Within ωB97X-D3(BJ), gaseous SnMe3(NEt2) (name: (diethylamido)trimethyltin) is found to have a distance from the tin centre to a ligand carbon atom of 2.131 Å, a distance between Sn and N of 2.039 Å, a smallest ∠(C–Sn–C) of 110 deg, a largest carbon–tin–carbon bond angle of 111 deg, a smallest angle between Sn–C and Sn–N bonds at the same Sn atom of 106 deg and a largest ∠C–Sn–N of 110 deg.
Within ωB97X-D3(BJ), gaseous HfCl(NH2)3⁺ (doublet, cation of: triamidochlorohafnium) is found to have a net atomic charge of hafnium in the Hirshfeld scheme of 0.91 e, a net atomic charge of chlorine in the Hirshfeld scheme of -0.13 e, a lowest Hirshfeld charge on a single amido ligand of -0.05 e, a highest sum of Hirshfeld atomic charges within one amido ligand of 0.15 e, a net Hirshfeld spin population at the Hf site of -0.05 and a net Hirshfeld spin population at the Cl site of 0.00.
the gas-phase dissociative electron attachment e⁻ + SbH2(OMe) → SbH2⁻ + OCH3 was studied in ωB97M-V//ωB97X-D3(BJ) (remark: not checked against measurements), where its thermodynamic threshold energy at 0 K equals 1.34 eV.
The perfect basal screw dislocation in AlN (P63mc) (Burgers vector 1/3⟨11-20⟩, line along ⟨11-20⟩, core structure: glide set, reconstructed with a double period, dipole array with cores 15 Å apart) was studied in DFT-r2SCAN (remark: not checked against measurements), where its minimum bond angle at the core equals 86 deg, its largest bond angle in the core equals 132 deg, its lowest Voronoi volume change per atom with respect to the bulk, dislocation core equals -8.9 % and its maximum Voronoi volumetric strain of an atom in the core, relative to bulk equals 20.6 %.